{"compound": "DyVO3", "space_group": "Pnma", "method": "DFT-r2SCAN", "formation energy from the elements [eV atom⁻¹]": -3.33}
{"compound": "Hg4 Mg4 N1 P15 Si8", "space_group": "P1, No. 1", "method": "r2SCANh", "volume per atom [Å³/atom]": 20.2}
{"compound": "Sb1 Se4 Te1", "space_group": "P2, No. 3", "method": "r2SCAN+rVV10", "specific surface energy of the easiest face in its most favourable termination [J m-2]": 0.23}
{"compound": "tricalcium disilicate", "space_group": "P21/c, No. 14", "method": "r2SCAN+rVV10", "computed bandgap [eV]": 5.01}